DFT results

formula  symmetry  case  method  remark  result
Si3C2  Cm, #8  +1.6% uniaxial strain along [010], other dimensions held  GFN1-xTB (tight binding)  -  density of states N(E) averaged over approximately E_F ± 0.2 eV 0.223 states/eV per atom; E_strain 1.696 meV per atom; σ (uniaxial, tension positive) 2.584 GPa
ordered PbS0.5Se0.5  -  isolated sheet, +2% uniaxial strain in its plane, at right angles to a shortest lattice vector, other dimensions held  DFT (PBE)  -  lowest zone-center optical phonon frequency (negative if imaginary) 36.66 cm⁻¹
ordered Ge0.5Si0.5O2  Cmmm, #65  +2% uniaxial strain along [010]  DFT (PBEsol)  -  a 6.075 angstrom; b-axis length 6.252 angstrom; c lattice constant 2.770 angstrom; calculated density 5.199 g/cm3; mean nearest-neighbour distance 1.813 angstrom; d_min(Si–first shell) 1.802 angstrom
CsPbBr2I  Amm2, #38  +1.5% uniaxial strain along [100]  DFT (PBE)  -  computed electronic band gap 1.55 eV
Fe3GaO6  R3, #146  +1% biaxial strain in the (0001) plane  DFT (LDA)  -  maximum local spin moment 3.655 μ_B
Zn4PTe2Br  Pmm2, #25  -  PET-MAD-S 1.6 (machine-learned potential)  without LO-TO splitting  maximum zone-center phonon frequency (no LO-TO splitting) 363 cm⁻¹
ZrVSi2  Cmmm, #65  -  rVV10  -  density of states at the Fermi level 0.535 states/eV per atom; mean Fermi velocity ⟨v_F⟩ 3.873 10⁵ m/s
B4P2AsSb  Cm, #8  -  DFT (PBEsol)  without LO-TO splitting  maximum zone-center phonon frequency (no LO-TO splitting) 768 cm⁻¹